Computed values

Bi3Sb2Te2 [C2/m] by r2SCAN+rVV10 (remark: metallic, and in good metals electrons carry most of the heat) → bulk-to-shear modulus ratio 3.05, vl 2.70 km s⁻¹, transverse speed of sound 1.29 km s⁻¹, mean sound velocity vm 1.45 km s⁻¹, Debye temp. 132 K, minimal lattice thermal conductivity (k_min) 0.28 W/m·K
lithium holmium tetraphosphate [C2/c, #15] by DFT-r2SCAN → bulk-to-shear modulus ratio 1.58, vl 5.54 km s⁻¹, transverse speed of sound 3.24 km s⁻¹, mean sound velocity vm 3.60 km s⁻¹, Debye temp. 465 K, minimal lattice thermal conductivity (k_min) 1.3 W/m·K
TiRuRhPt [Pmmm, #47] by DFT-r2SCAN (remark: metallic, and in good metals electrons carry most of the heat) → bulk-to-shear modulus ratio 1.78, vl 5.96 km s⁻¹, transverse speed of sound 3.38 km s⁻¹, mean sound velocity vm 3.76 km s⁻¹, Debye temp. 462 K, minimal lattice thermal conductivity (k_min) 1.2 W/m·K
Cu3S2F2 [P21/c, #14] by DFT-r2SCAN → bulk-to-shear modulus ratio 3.21, vl 4.21 km s⁻¹, transverse speed of sound 1.97 km s⁻¹, mean sound velocity vm 2.22 km s⁻¹, Debye temp. 266 K, minimal lattice thermal conductivity (k_min) 0.73 W/m·K
SrPd2Au3 [P6/mmm, #191] by DFT-r2SCAN (remark: metallic, and in good metals electrons carry most of the heat) → bulk-to-shear modulus ratio 2.58, vl 3.76 km s⁻¹, transverse speed of sound 1.90 km s⁻¹, mean sound velocity vm 2.13 km s⁻¹, Debye temp. 233 K, minimal lattice thermal conductivity (k_min) 0.57 W/m·K
Hf4In3 [P6/mmm, #191] by DFT-r2SCAN (remark: metallic, and in good metals electrons carry most of the heat) → bulk-to-shear modulus ratio 1.41, vl 4.33 km s⁻¹, transverse speed of sound 2.61 km s⁻¹, mean sound velocity vm 2.89 km s⁻¹, Debye temp. 309 K, minimal lattice thermal conductivity (k_min) 0.69 W/m·K
Rb2CeUN4 [P2/m, #10] by DFT-r2SCAN → bulk-to-shear modulus ratio 2.36, vl 4.57 km s⁻¹, transverse speed of sound 2.38 km s⁻¹, mean sound velocity vm 2.66 km s⁻¹, Debye temp. 300 K, minimal lattice thermal conductivity (k_min) 0.74 W/m·K
Ruddlesden-Popper Sr4Fe3O10 by r2SCAN+U (remark: metallic, and in good metals electrons carry most of the heat) → bulk-to-shear modulus ratio 1.70, vl 6.89 km s⁻¹, transverse speed of sound 3.95 km s⁻¹, mean sound velocity vm 4.39 km s⁻¹, Debye temp. 569 K, minimal lattice thermal conductivity (k_min) 1.6 W/m·K
Ti3Mn2Ru [P4/mmm, #123] by DFT-r2SCAN (remark: metallic, and in good metals electrons carry most of the heat) → bulk-to-shear modulus ratio 1.24, vl 5.48 km s⁻¹, transverse speed of sound 3.42 km s⁻¹, mean sound velocity vm 3.77 km s⁻¹, Debye temp. 465 K, minimal lattice thermal conductivity (k_min) 1.2 W/m·K
La2MnCo3As4 [P-4m2, #115] by DFT-r2SCAN (remark: metallic, and in good metals electrons carry most of the heat) → bulk-to-shear modulus ratio 1.63, vl 4.87 km s⁻¹, transverse speed of sound 2.83 km s⁻¹, mean sound velocity vm 3.14 km s⁻¹, Debye temp. 360 K, minimal lattice thermal conductivity (k_min) 0.87 W/m·K
LaY2Ni6 [P6/mmm, #191] by DFT-r2SCAN (remark: metallic, and in good metals electrons carry most of the heat) → bulk-to-shear modulus ratio 2.92, vl 4.67 km s⁻¹, transverse speed of sound 2.26 km s⁻¹, mean sound velocity vm 2.54 km s⁻¹, Debye temp. 290 K, minimal lattice thermal conductivity (k_min) 0.75 W/m·K
ordered Y4Sn2.5Ge0.5 [I-4, #82] by DFT-r2SCAN (remark: metallic, and in good metals electrons carry most of the heat) → bulk-to-shear modulus ratio 1.66, vl 4.47 km s⁻¹, transverse speed of sound 2.58 km s⁻¹, mean sound velocity vm 2.87 km s⁻¹, Debye temp. 281 K, minimal lattice thermal conductivity (k_min) 0.58 W/m·K
FeRu5Ga4 [P4/mmm] by DFT-r2SCAN (remark: metallic, and in good metals electrons carry most of the heat) → bulk-to-shear modulus ratio 2.14, vl 5.96 km s⁻¹, transverse speed of sound 3.20 km s⁻¹, mean sound velocity vm 3.57 km s⁻¹, Debye temp. 448 K, minimal lattice thermal conductivity (k_min) 1.2 W/m·K
ScZr2NbZn8 [R3m, #160] by DFT-r2SCAN (remark: metallic, and in good metals electrons carry most of the heat) → bulk-to-shear modulus ratio 1.66, vl 5.35 km s⁻¹, transverse speed of sound 3.09 km s⁻¹, mean sound velocity vm 3.43 km s⁻¹, Debye temp. 405 K, minimal lattice thermal conductivity (k_min) 1.0 W/m·K
AuSc6Se3S2 [C2/m] by DFT-r2SCAN (remark: metallic, and in good metals electrons carry most of the heat) → bulk-to-shear modulus ratio 1.73, vl 5.32 km s⁻¹, transverse speed of sound 3.04 km s⁻¹, mean sound velocity vm 3.38 km s⁻¹, Debye temp. 372 K, minimal lattice thermal conductivity (k_min) 0.87 W/m·K
C12H15NO [P21, #4] by r2SCAN+rVV10 → bulk-to-shear modulus ratio 2.15, vl 3.79 km s⁻¹, transverse speed of sound 2.03 km s⁻¹, mean sound velocity vm 2.27 km s⁻¹, Debye temp. 333 K, minimal lattice thermal conductivity (k_min) 1.1 W/m·K